DFT results

- [AlMe2Cl]2 adsorbed on α-cristobalite SiO2(101) with 4.9 single silanols per nm², coverage 0.61 per nm², intact: rev-vdW-DF2//r2SCAN+rVV10 (remark: the same calculation in r2SCAN+rVV10 missed its lab check; partly dissociated, with a bond stretched by over 18%) E_ads (negative for stable adsorption) -0.79 eV
- the reaction Me-amd* + O* → CH3NC(CH2)NCH3* + OH* on Ru(10-11), Me-amd: N,N'-dimethylacetamidinate: RPBE//rev-vdW-DF2 (remark: the barrier may be too low, as DFT didn't follow the whole path) activation barrier from reactants adsorbed at infinite separation 1.45 eV
- amorphous indium-gallium oxide (1:5 In:Ga), O atom (bonded to 2 In and 2 Ga; 3.91 Å from the defect) at interstitial H (charge -1; as H on metal; nearest metals Ga at 1.6 Å, Ga at 2.0 Å, Ga at 2.4 Å, In at 3.1 Å and Ga at 3.2 Å): r²SCAN (remark: not checked against measurements; a learned potential made the glass; usually not the lowest form at this charge; without the cell's charged background, about 0.2 eV higher per unit of positive charge; with the core hole its sign may differ) initial-state ΔBE(O 1s) vs. the O mean in the defect-free film 0.03 eV, ΔEB(O 1s, initial state) with respect to the same site in the defect-free cell 0.00 eV
- wurtzite-type Al₀.₆₇Sc₀.₃₃N with zinc substituted on 4.17% and titanium on 4.17% of the cation sites, stress-free, one quasi-random Al28Sc16Ti2Zn2N48 cell, single domain: HSE (remark: not checked against measurements) piezoelectric tensor element e33 2.68 C/m², piezoelectric tensor element e31 -0.67 C/m², piezoelectric tensor element e15 -0.21 C/m², e31,f -2.53 C/m²
- 3C-carborundum, Bᵢ, charge +3, no free-carrier scattering, 1e20 defects/cm³: r2SCAN + T-matrix and Boltzmann transport (remark: this method missed its lab check on dopants that give free carriers; the defect's scattering is probably a little low; may not be converged in the phonon mesh) lattice thermal conductivity κL at room temperature with the defect modeled as a massless force-constant perturbation 353 W/(m K)
- an O vacancy in a stack of amorphous ZrO2 between TiN(001) electrodes with 5.2 more O per nm², 4.1 Å from the electrode's outer plane at interface 1, in the amorphous ZrO2, at a site bonded to 3 Zr, 8.6×10¹³ per cm²: HSE (remark: one site in one model; only metastable here; includes a wider rearrangement of the stack; not checked against measurements) defect formation energy, EF set by the metal electrode, μ from the total energy of the O₂ molecule 4.77 eV, gettering energy of this site's O into the electrode on an inner N site, the N moving towards the interface or into it (negative if exothermic) 4.60 eV, O scavenging energy with this site's O substituting at an already empty N site in the electrode (negative = energy gain) 0.44 eV, reaction energy for moving this site's oxygen atom to the nearer interface (negative = exothermic) 3.65 eV
- gas-phase reaction Ni(Me-amd)2 + H2O → Ni(OH)(Me-amd) + HMe-amd, Me-amd: N,N'-dimethylacetamidinato: r2SCAN-D4//PBE0-D3(BJ) (remark: not checked against measurements; the saddle lies below the separated products; the products need a change of spin; the barrier from the reactants' complex may be much higher) enthalpy of activation at 298 K (one step, relative to separated reactants) 24.9 kJ/mol
- CCCCC* on Si-terminated NiSi₂(111): rev-vdW-DF2 net adsorbate charge (Bader partitioning of the electron density) -2.43 e, work-function difference between the surface with and without the adsorbate, one adsorbate per 1.15 nm² 0.42 eV, maximum harmonic vibrational wavenumber of the adsorbate 1904 cm⁻¹
- bare (100) face of TiN, C atom (bonded to 3 H and C) of intact adsorbed Si(nPr)Cl3, coverage 0.86 per nm²: r2SCAN ΔSCF on r2SCAN+rVV10 geometries (remark: its lab check passed, but had no case like this; at best metastable, as a reacted form is lower; a bond of the surface opens; the hole is probably overscreened in this small cell) C 1s binding energy (referenced to the Fermi level, calibrated to one measured line) 286.04 eV
- one V atom on a substrate-free 1H-TaS₂ single layer with an isolated S vacancy in the upper atomic plane of S: r2SCAN+rVV10 on rev-vdW-DF2 geometries (remark: this method missed its lab check; noisy, as this method makes the sheet falsely magnetic) saddle-point energy for passing through, measured from the free-atom limit -1.90 eV, relative energy of the pass-through transition state (zero: adatom on pristine sheet) 2.63 eV
- surface reaction CF₃C(O)₂CHC(CF₃)O_ads → CHC(CF₃)O_ads + CF₃C(O)O_ads over Rh(111): r2SCAN+rVV10//rev-vdW-DF2 (remark: not checked against measurements; the slab's lower magnetic state isn't used) surface reaction energy ΔE, each adsorbate in its own cell -0.92 eV
- Mo(110) (clean surface), reaction [C4H10N]* + MoO2Cl2 → Cl* + [C4H10N]MoO2Cl* at a full inhibitor layer of butylamine (bound by BuNH2 → C4H10N* + ½ H2; 5.9 per nm²), less one molecule per cell,, 1.54 nm² cell: r2SCAN+rVV10 (remark: not checked against measurements; the top may be a constrained point on the way into the layer) TS energy relative to separated reactants -0.42 eV
- MnP-type nickel monosilicide, Nb_Ni-V_Ni complex, in the lowest form on its migration path: RPBE (remark: a rival form or path lies close; not checked against measurements) lowest eigenvalue of the elastic dipole tensor (positive for lattice expansion) 1.9 eV, median of the three elastic dipole tensor eigenvalues (positive when the crystal tends to expand) 5.2 eV, highest principal component of the elastic dipole tensor, P_max (positive for expansion of the host) 9.1 eV
- InGaZnO₄ with an amorphous structure, O atom (bonded to 2 In and 1 Ga; 3.14 Å from the defect) at an O vacancy holding two H (charge 0; as two H on metals; the missing O was bonded to 2 In and 1 Zn; nearest metals In at 2.0 Å, In at 2.4 Å, Zn at 3.2 Å, Ga at 3.3 Å and Ga at 3.6 Å): HSE06 on r2SCAN geometries (remark: such values missed their lab check; a learned potential made the glass) ¹⁷O quadrupole coupling C_Q (eQV_zz/h) 4.55 MHz
- Pb2ZrTiO6 in R3m, interstitial Ru: HSE (remark: a lower state may be missing; less sure for a partly filled d or f shell; a charge may not be stable; the host's gap is unsure; this method missed its lab check) (+3/+4) charge transition level above the VBM 1.22 eV, (+3/+4) charge transition level below the CBM 2.71 eV, (+2/+3) charge transition level above the VBM 1.41 eV, (+2/+3) charge transition level below the CBM 2.52 eV
- Br-covered Ag(100) at a coverage of 9.0 Br atoms/nm², starting from the clean surface, removal of one surface atom as Ag(g), 1.33 nm² cell: r2SCAN+rVV10 (remark: not checked against measurements; a rebuilt layer, which a real surface needn't reach; an upper bound) ΔE_rem (minimum over sites found, any ligands supplied by the surface) 3.97 eV
- excess In atom in non-crystalline Al₃O₃N, charge 0, mean over cells' lowest sites: PBEsol on r2SCAN geometries (remark: not checked against measurements; a learned potential made the glass; charge or spin leaves the guest in some cells; this method may prefer other sites) solution energy relative to bulk In 2.90 eV, solution energy referenced to the isolated In atom 0.17 eV
- H_i in amorphous In₂O₃, charge -1, as a hydroxyl whose O is bonded to In at 2.15 Å, In at 2.20 Å, In at 2.29 Å, with the next O 1.97 Å from H: r²SCAN (remark: a learned potential made the glass; this method's wavenumbers just missed their lab check) ω(O-H), harmonic stretch 3446 cm⁻¹, O–H bond length 0.978 Å, QB(H) 0.60 e
- attack of aqueous HF₂⁻ on the SiGe cluster model Si(GeH₃)(SiH₃)(OH)-SiH₃ with cleavage of the Si–Si bond, 3 further explicit waters, etchant at 1 mol/L, an alternative to the lowest path found, associative path: ωB97M-V/SMD//B3LYP-D4 (remark: this method missed its lab check) Gibbs free energy of activation ΔG‡ at 25 °C for the greatest climb from the reactants or any previously reached minimum 79.2 kJ/mol
- bare Si(100), with buckled dimers (p(2×2)), Cl atom (in Cl3Hf; bonded to Hf; one of 3 alike) of the adsorbed product of the step HfCl4 → HfCl3* + Cl*, coverage 0.85 per nm²: HSE06 ΔSCF on r2SCAN+rVV10 geometries (remark: its lab check passed, but had no case like this; the product may have lower forms) EB(Cl 2p3/2) (adsorbate-free surface E_vac = 0, calibrated to one experimental line) 203.53 eV
- Ca+Ta co-substituted ZrO₂ with the tetragonal P42/nmc structure (cation-site fractions: 3.12% Ca, 6.25% Ta), stress-free, one quasi-random Zr29Ta2CaO64 cell: HSE (remark: not checked against measurements) minimum pseudocubic lattice parameter 5.079 Å, bpc (apc ≤ bpc ≤ cpc) 5.085 Å, maximum pseudocubic lattice parameter 5.212 Å
- single K impurity in OSG (SiCOH) with a CH3/Si ratio of 1, charge +1, mean over cells: r²SCAN (remark: not checked against measurements; the glass is a bond-switching model) ΔE‡ for 10 Å migration from the lowest-energy site 0.57 eV
- a free-standing (110) film of 6 cation layers cut from tetragonal (P42/nmc) HfO2, indexed on a 3.6 × 3.6 × 5.2 Å cell, with 3 H2O taken up on each face per 26 Å² cell: one-shot HSE06 on r2SCAN+rVV10 orbitals and geometries (remark: the same calculation in r2SCAN+rVV10 missed its lab check) surface energy σ (mean of both faces, relative to the crystal and free H2O at 0 K) -0.40 J/m^2
- zinc-blende ZnS in F-43m, Cl on S's site next to a vacancy of S, in the lowest form on its migration path: GGA-PBEsol (remark: a rival form or path lies close; not checked against measurements) relaxation volume ΔV_rel of the +1 charge state, Fermi energy at the valence band edge -9.3 Å^3, charge-state +1 relaxation volume, Fermi level pinned to the conduction band edge -0.6 Å^3